zirconium aluminum carbide Zr5Al2C3 [R-3m], neutral vacant Zr site (Va_Zr) (site 1 of 3), 30-atom cell, chemical potentials of the pure elements | DFT (PBEsol) | formation energy: 8.10 eV
lanthanum yttrium oxide(11-20) surface [P3m1], 7.6 Å thick | DFT-LDA | calculated smallest direct gap: 3.175 eV
potassium indium telluride KInTe2 [I4/mcm], In-site Ti (Ti_In), site fraction 1/8 | DFT-LDA (remark: doubtful: it includes the strain energy of another functional's geometry) | substitution energy: 0.00 eV
gallium tantalum carbide GaTaC2 [R3m], neutral Ga on the Ta site (Ga_Ta), 28-atom cell, chemical potentials of the pure elements | rSCAN (remark: doubtful: it includes the strain energy of another functional's geometry) | formation energy: 3.63 eV
Cu3Bi2 [P-3m1] | PBE+D3(BJ) | lattice constant a: 4.108 Å | lattice constant c: 6.749 Å | density: 10.25 g/cm³ | mean distance to the nearest neighbour: 2.584 Å | mean spacing of the layers: 6.749 Å
strontium calcium gold oxide SrCaAu4O8 [I-4], neutral vacant O site (Va_O) (site 2 of 2), 28-atom cell, chemical potentials of the pure elements | DFT (PBEsol) | formation energy: 2.06 eV
Sb4SeTe5 [C2/m], (010) surface, 4.2 Å film | r2SCAN meta-GGA | electron affinity: 3.60 eV
Hf2Ti4C3N3 [C2], N-site S (S_N) (site 2 of 3), site fraction 1/9 | DFT (PBE) | density of states within about 0.4 eV of the Fermi level: 0.321 states/eV per atom
Al6As5P [P31m] | DFT (PBE) | formation energy: -0.51 eV/atom
InGaAl2O6 [P-3m1], (10-10) surface, 11.0 Å film | DFT (PBEsol) | surface energy: 1.16 J/m2
Co-Pd compound Co3Pd [Pm-3m] | DFT (PBE) | volume: 12.2 Å³/atom
Sn3Si2CGe4 [Imm2] | GFN1-xTB (tight binding) | volume: 22.3 Å³/atom
magnesium gallium antimonide Mg6GaSb [Pmm2], neutral vacant Mg site (Va_Mg) (site 4 of 4), supercell of 32 atoms | DFT (PBEsol) | density of states within about 0.4 eV of the Fermi level: 0.449 states/eV per atom
rock-salt HfC [Fm-3m], (001) surface, 11.5 Å film | DFT-LDA | density of states within about 0.2 eV of the Fermi level: 0.151 states/eV per atom
KNaY4Cu2S8 [Amm2] | DFT (PBEsol) (remark: doubtful) | mean electronic relative permittivity: 6.814
In2SnSiO7(010) surface [Cm], 4.4 Å thick | DFT (PBEsol) | electron affinity: 4.55 eV
Hf3ZrCN3 [Cm] | DFT (PBEsol) | density of states within about 0.4 eV of the Fermi level: 0.267 states/eV per atom
aluminum nitride, atomically thin sheet | revTPSS | ionization energy: 5.36 eV
orthorhombic antimony selenide, atomically thin sheet, 1 layer thick | PBE0@PBE | electron affinity: 3.88 eV; vs experimental value: Sb2Se3 (Pnma): electron affinity = 4.15 eV
magnesium zinc oxide MgZn2O3 [P3m1], (11-20) surface, 6.5 Å thick | HSEsol | electron affinity: 3.46 eV
tantalum niobium antimonide TaNbSb2 [Imm2] | PET-OMAD-S (machine-learned potential) | formation energy: -0.13 eV/atom
AlGa3P2As2 [R3m] | DFT (PBE) | density: 4.182 g/cm³ | mean distance to the nearest neighbour: 2.410 Å | lattice constant a: 3.980 Å | lattice constant c: 38.89 Å | mean distance from Al to its 4 nearest neighbours: 2.433 Å | mean distance from Ga to its 4 nearest neighbours: 2.436 Å
Al2Ga2NAs3 [C2] | DFT (PBE) | density: 4.548 g/cm³ | mean distance to the nearest neighbour: 2.170 Å | lattice constant a: 11.98 Å | lattice constant b: 5.428 Å | lattice constant c: 5.437 Å | β of the conventional cell: 116.8 °
chromium(II) bromide [C2/m], atomically thin sheet, 1 layer thick | r2SCAN+rVV10 (remark: not the ground state) | net magnetic moment: 1.33 μB/atom